Simulation summary

When Ac2SI2 (R-3m) is calculated with r2SCAN+rVV10, the L* (CIELAB colour) is 61, the CIELAB a* is -10, the b* is 13 and the CIELAB chroma is 16. We ran DFT (r2SCAN) on Th5Sn3 (P63/mcm) and found that its L* (CIELAB colour) is 80, its CIELAB a* is 0.00, its b* is 3 and its CIELAB chroma is 3. When CaNiZn (C2/m) is calculated with DFT (r2SCAN), the L* (CIELAB colour) is 78, the CIELAB a* is 1, the b* is 1 and the CIELAB chroma is 2. When CaY5S6 (C2/m) is calculated with DFT (r2SCAN), the L* (CIELAB colour) is 88, the CIELAB a* is -7, the b* is 53 and the CIELAB chroma is 53. We ran DFT (r2SCAN) on La2AgAl3 (Fmmm) and found that its L* (CIELAB colour) is 77, its CIELAB a* is -2, its b* is 2 and its CIELAB chroma is 2. When HfTi4N6 (Cmcm) is calculated with DFT (r2SCAN), the L* (CIELAB colour) is 58, the CIELAB a* is -8, the b* is -11 and the CIELAB chroma is 13. When Sc3C2Sb (P63/mmc) is calculated with DFT (r2SCAN), the L* (CIELAB colour) is 74, the CIELAB a* is -4, the b* is 3 and the CIELAB chroma is 5. When Sc7Ir2Se2 (Imm2) is calculated with DFT (r2SCAN), the L* (CIELAB colour) is 69, the CIELAB a* is 4, the b* is 6 and the CIELAB chroma is 7.